First-principles data

When the reaction cyclo[C(CH3)CH2CH2CHCH]* → MeCpH* + H* on Ru(0001) (MeCpH: 1-methylcyclopentadiene) is calculated with rev-vdW-DF2 (remark: not checked against measurements), the ΔrE for separately adsorbed species is -0.46 eV. When the reaction P-O + HF → P-F + H-O of one molecule with one P-O bond in BPSG dielectric containing three boron and two phosphorus atoms per 14 silicon atoms (represented by Si28B6P4O75) (at one 1.56 Å bond picked as typical, with the attacked P bonded to 4 O, and the leaving O to 1 P and 1 Si at an angle of 134° to the bond) is calculated with PBE0-D3(BJ) on r2SCAN+rVV10 geometries (remark: the same calculation in r2SCAN+rVV10 missed its lab check on reaction energies; the glass is a bond-switching model), the reaction energy ΔE referenced to the isolated molecule and the bare glass, negative if favorable is 0.53 eV. We ran rev-vdW-DF2 on CH3C(O)CHC(CH2)O* decomposition to CH3C(CH)O* + CH2CO* on an Si-terminated MnP-type RhSi(011) slab with axes labelled so that b < a < c (remark: not checked against measurements) and found that its ΔrE for separately adsorbed species is 0.45 eV. When the etch step *CoCl2 + *Cl → CoCl3(g) (the Co is an adatom, and takes Cl from the terrace) on Co(0001) + 4.8 Cl nm⁻² (terrace) (0.84 nm² cell) is calculated with rev-vdW-DF2//r2SCAN+rVV10 (remark: not checked against measurements; the open-shell product is less sure), the ΔE to the separated products is 3.91 eV and the energy change on desorption of the gaseous product is 3.79 eV. We ran r2SCAN+rVV10//rev-vdW-DF2 on the reaction SiClOH* → OH* + SiCl* on Si-terminated tetragonal MoSi2(112) (remark: not checked against measurements; the surface itself rearranges) and found that its ΔrE for separately adsorbed species is -0.21 eV. When the reaction OH* + FC6H4NH2 → C6H5FN* + H2O on amorphous Al2O3 with 7.2 OH per nm² (1.11 nm² cell) is calculated with r2SCAN+rVV10 (remark: not checked against measurements; one patch of a glass that a learned potential made; the slab has a lower form), the reaction energy with the products still adsorbed, referenced to the separated reactants is -0.31 eV, the E(separated products) − E(separated reactants) is 0.20 eV, the reaction energy from the separated reactants to the separated products, with the surface annealed is -0.02 eV and the gaseous product desorption energy is 0.51 eV. When the reaction CH3* → CH2* + H* (decomposition of an adsorbed fragment; the group's H moves to a surface Si atom that is two bonds from its site, and its C atom bonds to a surface Si atom that is bonded to its site) at the two atoms of one dimer (Si-CH3 and Si-H) on otherwise clean Si(001)-2×1 (2.36 nm² cell) is calculated with RPBE//r2SCAN+rVV10 (remark: not checked against measurements; a bare dimer is flat rather than buckled in some state; a state with two lone dangling bonds may have a lower, spin-polarized form), the reaction energy (negative = exothermic) is 0.70 eV. We ran rev-vdW-DF2 on the elementary step Mo(CH3NCH2)* + * → Mo* + CH3NCH2* on Mo(111) (remark: this method puts whole depositions too far uphill) and found that its ΔrE for separately adsorbed species is -0.06 eV. We ran RPBE//rev-vdW-DF2 on the reaction Ti(N(CH3)2)* + H* → Ti* + HN(CH3)2* on N/Ti-terminated TiN(100) (remark: this method puts whole depositions too far uphill) and found that its ΔrE for separately adsorbed species is 0.56 eV. When SiCl3F(ads) → SiCl2F(ads) + Cl(ads) on Si-terminated NbSi2(10-12) is calculated with optB88-vdW//rev-vdW-DF2 (remark: not checked against measurements), the ΔrE for separately adsorbed species is -0.97 eV. We ran rev-vdW-DF2 on the reaction Ti(N(CH3)2)2(Cp)* → Ti(N(CH3)2)(Cp)* + N(CH3)2* on Al-terminated Al3Ti(110) (remark: this method puts whole depositions too far uphill) and found that its ΔrE for separately adsorbed species is -0.46 eV. We ran rev-vdW-DF2 on the reaction SiBr(CH3)3* → Si(CH3)3* + Br* on W(110) (remark: not checked against measurements) and found that its ΔrE for separately adsorbed species is -1.67 eV. When CH3N(CH3)CH2CH2NCH3(ads) → CH3N(CH3)CH2CHNCH3(ads) + H(ads) on Si-terminated CoSi2(111) is calculated with optB88-vdW//rev-vdW-DF2 (remark: not checked against measurements), the ΔrE for separately adsorbed species is 0.25 eV. When the reaction [C4H9S]* + HfCp2Me2 → Me* + [C4H9S]Hf(C5H5)2Me (HfCp2Me2 = bis(cyclopentadienyl)dimethylhafnium) at a full inhibitor layer of butanethiol (bound by BuSH + OH* → C4H9S* + H2O; 3.3 per nm²) on OH-terminated amorphous HfO2 (6.7 OH nm⁻²) (1.19 nm² cell) is calculated with r2SCAN+rVV10 (remark: not checked against measurements; one patch of a glass that a learned potential made), the reaction energy with the products still adsorbed, referenced to the separated reactants is 0.28 eV. When the step Ni(CH3C(O)CC(CH3)O)* → Ni* + CH3C(O)CC(CH3)O* on the Al/Ni-terminated NiAl(110) surface is calculated with RPBE//rev-vdW-DF2 (remark: this method puts whole depositions too far uphill), the ΔrE for separately adsorbed species is 0.09 eV. When the reaction Si-N + H2 → Si-H + H-N of one molecule with one Si-N bond in amorphous SiBCN containing 8 atomic percent hydrogen (modeled as Si28B24N54C8H10) (at one 1.75 Å bond picked as typical, with the attacked Si bonded to 4 N, and the leaving N to 1 B and 2 Si at angles of 109° and 129° to the bond) is calculated with rev-vdW-DF2 on r2SCAN+rVV10 geometries (remark: the same calculation in r2SCAN+rVV10 missed its lab check on reaction energies; the glass is a bond-switching model; other bonds change too; this glass's gap and easiest reactions may be those of defects; the attacked bond doesn't fully break), the reaction energy ΔE referenced to the isolated molecule and the bare glass, negative if favorable is 1.95 eV.